We ran DD-PBE0 on HSE06 geometries on the H_i–Cd_Ga center in zinc-blende gallium phosphide (charge -1, spin 1/2, about C3v symmetry, nucleus: Cd with 4 P at 2.50 to 2.68 Å, part of the defect, 4.18 Å from the atom with the most spin) (remark: this charge is never the stable one) and found that its ∫(ρ↑ − ρ↓) dV over the atom's Voronoi cell is 0.158 electrons.